Simulation summary

We ran HSE on a Si dangling bond back-bonded to two C and one O near the SiO₂/3C-SiC(001) interface (0.8 Å into the 3C-SiC from interface 1) (remark: one site in one model; one charge is only metastable; this method failed its lab check) and found that its vertical level above valence band of 3C-SiC (charge -1 to 0) is 1.45 eV, its Franck-Condon relaxation energy in charge state 0 after the vertical transition from -1 is 1.22 eV and its mass-weighted displacement ΔQ between charge states 0 and -1 is 3.3 amu^½ Å.